Simulation summary

Nb_3 on TiN(111):O, with O in all sites of the next N layer, lowest heaped or upright form
functional: r2SCAN+rVV10
remark: an idealized termination
minimum Nb–Nb distance within the cluster: 2.54 Å
shortest interatomic distance to O in the surface: 2.01 Å
q_B(cluster): 2.30 e
net Hirshfeld spin moment of the cluster: 2.3 μ_B
adhesion energy relative to the free cluster frozen in its supported geometry (positive = bound): 6.91 eV

the reaction SiH2SiH2* → 2 SiH2* on Sc/Si-terminated ScSi(010) (axes c < a < b)
functional: harmonic transition-state theory on r2SCAN+rVV10//rev-vdW-DF2
remark: the same calculation in rev-vdW-DF2 missed its lab check on barriers
decadic logarithm of the forward rate coefficient in s⁻¹ at 200 °C: 5.5
decadic logarithm of the forward rate coefficient in s⁻¹ at 300 °C: 6.8
decadic logarithm of the forward rate coefficient in s⁻¹ at 400 °C: 7.7
log10 of the reverse rate coefficient in s⁻¹ per surface site at 300 °C, for unit coverages of the reacting species: 6.3

bulk crystalline GaF3 in R-3c, etch reaction GaF3(s) + H2(g) → GaHF2(g) + HF(g)
functional: HSE06-D3(BJ)//r2SCAN+rVV10
remark: only r2SCAN+rVV10 has a lab check's verdict
overall reaction energy per atom removed: 2.72 eV

Co in P63/mmc, in shear on (10-10) along [0001], other stresses relaxed
functional: PBEsol
deformation energy (1.4% strain in shear): 0.7 meV per atom
deformation energy (3.5% strain in shear): 4.4 meV per atom
deformation energy (7% strain in shear): 17.2 meV per atom
deformation energy (8.8% strain in shear): 26.0 meV per atom
deformation energy (9.7% strain in shear): 31.1 meV per atom
deformation energy (10.5% strain in shear): 35.5 meV per atom